Q: What does r2SCAN+rVV10 give for HCl adsorbate on a clean AlN(101̄0) substrate (coverage 1.08 per nm², reacted: split into Cl (on Al) and H (on N), 1 Cl-H bond opened)?
A: The shortest bond length between an Cl atom of the adsorbate and an Al atom of the surface is 2.14 Å and the shortest bond length between an H atom of the adsorbate and an N atom of the surface is 1.02 Å.